DFT results

[HSE06 with spin-orbit coupling] Cs6GaBi3 (space group P21/m): band gap by HSE06 with spin-orbit coupling = 0.43 eV, inversion energy by HSE06 (negative if inverted) = 0.49 eV
[r²SCAN] ordered Sn0.75Ge0.25 (space group Pmma): calculated band gap = 0.00 eV
[r²SCAN] Co2Pd3Zn4 (space group P-3m1): density = 9.68 g/cm³, energy above competing phases = 103 meV/atom, cohesive energy = 3.38 eV/atom, states at Fermi level = 0.62 per eV per atom
[r2SCAN+U] YFeSc2O6 (space group Ibca): calculated least direct gap = 2.70 eV
[r2SCAN+rVV10] Ni2HfZrS6 (space group R3): formation energy = -1.19 eV per atom
[PBEsol+DMFT at 600 K with a fixed double counting] ZrNb5C5 (space group C2/m): magnetic ions' share of the states at the poorer edge of the gap by DMFT, taken as 0 if there is no gap or a wide band sets it = 0.00 %
[r²SCAN] Tl3HgNi4O14 (space group R-3m): formation energy = -0.76 eV per atom
[r2SCAN+rVV10] NiAs-type cobalt monoantimonide: magnetic moment = 0.00 μB per atom
[r²SCAN] Th2Se3 (space group P-4m2), (001) surface: surface energy = 0.55 J/m²
[r2SCAN+rVV10] BiInNbTe5 (space group P1) (remark: the magnetic order is undecided): magnetic moment = 0.01 μB per atom
[r2SCAN+rVV10] ZnIn2SnSb4 (space group I-42m): magnetic moment = 0.00 μB per atom
[r²SCAN] ordered Ta0.5Nb0.5O2 (space group Pc): formation energy = -2.83 eV per atom
[r2SCAN+U] KMgFe(PO4)2 (space group P21/c): bulk modulus = 64 GPa
[HSE06] MgZn3Te4 (space group I-42m): formation energy = -0.71 eV per atom
[DD-r2SCANH with spin-orbit coupling] K3MoO5 (space group I4/m): excess of the least direct gap over the band gap by DD-r2SCANH = 0.00 eV
[r2SCAN+rVV10] alpha-nickel(II) sulfide (space group P63/mmc): largest atomic moment = 1.19 μB, magnetisation = 0.00 T, lead of parallel spins over the best other order = -255 meV per magnetic atom; vs expt.: ordered moment = 1.7 μB (nickel arsenide structure, for Ni, low-temperature antiferromagnetic phase)
[r²SCAN] BaSrZrO4 (space group Cmcm): density = 5.63 g/cm³, energy above competing phases = 33 meV/atom, cohesive energy = 6.37 eV/atom
[r²SCAN] ZrMo2O5 (space group Pm-3n): magnetic moment = 0.00 μB per atom
[vdW-DF-cx] Zn2NI (space group Pnma): density = 5.79 g/cm³, energy above competing phases = -52 meV/atom
[HSE06] Sr2Tc3O8 (space group Cmmm): calculated least direct gap = 2.18 eV, density = 6.37 g/cm³, energy above competing phases = 65 meV/atom
[HSE06 fit to orders] iron(III) fluoride (FeF3) (space group P6/mmm), transition: Néel: Curie-Weiss temperature by the fit to orders in HSE06 = -545 K; vs expt.: Curie-Weiss temperature = -600 K (hexagonal tungsten bronze, approximate)
[r²SCAN] KCN (space group Cc): formation energy = -0.38 eV per atom; vs expt.: KCN (Fm-3m): formation enthalpy = -113 kJ/mol, or -0.3904 eV/atom (298 K)
[r2SCAN+rVV10] ErZrSbO5 (space group P4mm) (remark: 4f levels left out): calculated band gap = 2.03 eV
[PBEsol] Cs2KLi2I5 (space group Pnma), compare: mixture: volume in PBEsol = 40.13 Å³ per atom, formation energy in PBEsol = -1.377 eV per atom